[r²SCAN+rVV10] Al2B2N3P (P-6m2): a-axis length = 3.196 angstrom, c lattice constant = 13.83 angstrom, crystal density = 2.016 g cm⁻³, mean distance to the closest neighbouring atom = 1.845 angstrom
[DFT-PBE] HfNbC2 (R-3m): a-axis length = 3.222 angstrom, c lattice constant = 15.83 angstrom, crystal density = 10.34 g cm⁻³, mean distance to the closest neighbouring atom = 2.269 angstrom